DFT results

Zn₂Cd₄SeTe₅ in #156, -3% biaxial strain in the (0001) plane by GGA-PBEsol => calculated band-gap energy 0.4 eV
Ba2MgSeO6 in Fm-3m, on the lattice of Ba2MgTeO6 by HSE => calculated band-gap energy 2.4 eV
Pb₂Ti₃O₈ in #12 by SCAN0 => calculated band-gap energy 3.9 eV
TiGeO₄ in #119, -3% biaxial strain in the (001) plane by TASK => calculated band-gap energy 3.5 eV
Al5Bi2AsSb2 in R3m by GW (G₀W₀@HSE06) => calculated band-gap energy 0.8 eV
Ca₂RhNiZn in #44, at 9 GPa by HSE => calculated band-gap energy 0.0 eV
lithium tetracyanoborate in #215 by B3LYP => calculated band-gap energy 8.4 eV
Ga3P2As in Imm2, on the lattice of Al3P2As by MGGAC => calculated band-gap energy 2.2 eV
BaSrTlTaO₆ in #216 by r²SCAN => calculated band-gap energy 3.2 eV
K₂TaSCl₅ in #107 by DD-RSH-CAM => calculated band-gap energy 4.8 eV
SiGe5 in P63mc by r²SCAN => calculated band-gap energy 0.3 eV
ScTiInAl in #139 by PBEsol+DMFT => calculated band-gap energy 0.0 eV